Calculations on orthorhombic Mg2Ga in No. 63 with DFT (r2SCAN) yield an absorption of a small sphere in water (400 to 700 nm) of 5.6 μm²/μm³ and an absorption of a small sphere in water (700 to 1350 nm) of 1.8 μm²/μm³.
With r2SCAN+rVV10, we obtain for tetragonal C10H6Br4Cl2HgN2 in No. 117 an energy of formation of -0.05 eV per atom.
Calculations on AgCu2SiSe4 in I-42m with DFT (r2SCAN) yield a bulk modulus of 68 GPa.
Calculations on orthorhombic Ag2ZnGa3 in No. 25 with DFT (r2SCAN) yield an interband ε2 (0.5 eV) of 168, an interband ε2 (0.75 eV) of 116, an interband ε2 (1 eV) of 62, an interband ε2 (1.25 eV) of 44, an interband ε2 (1.5 eV) of 32 and an interband ε2 (2 eV) of 19.
With DFT (r2SCAN), we obtain for tetragonal Mg2Pd5Ag in No. 139 a colour CIELAB (L*) of 81, a colour CIELAB (a*) of 0.00, a colour CIELAB (b*) of 1 and a colour CIELAB (C*) of 1.
With r2SCAN+rVV10, we obtain for C13H13BrN2O2 in P21 an electrons per atom (filled shells, N 2p) of 3.7, a band centre from the valence band top (filled shells, N 2p) of -3.67 eV, an electrons per atom (filled shells, Br 4p) of 5.0 and a band centre from the valence band top (filled shells, Br 4p) of -2.75 eV.
Calculations on monoclinic C13H13N3OS in No. 4 with r2SCAN+rVV10 yield a mean Bader charge (C) of 0.15 e, a mean Bader charge (H) of 0.17 e, a mean Bader charge (O) of -1.22 e, a mean Bader charge (N) of -0.99 e and a mean Bader charge (S) of -0.05 e.
Calculations on orthorhombic YWB4 in No. 55 with DFT (r2SCAN) yield a bulk over shear modulus of 1.11, a longitudinal sound speed of 7.81 km/s, a transverse sound speed of 5.00 km/s, a mean sound speed of 5.49 km/s, a Debye temperature of 744 K and a minimum lattice thermal conductivity of 2.1 W/(m K).